Simulation summary

Fe2CoNi(001) slab (Cmcm), 4.0 Å thick film
functional: r2SCAN
remark: doubtful: it includes the strain energy of another functional's geometry
surface energy: 2.14 J/m²

NbC(11-20) slab (P6_3/mmc), 6.2 Å thick film
functional: r2SCAN
remark: doubtful: it includes the strain energy of another functional's geometry
surface energy: 3.09 J/m²
experiment: NbC (Fm-3m): mean surface energy = 2.35 J/m²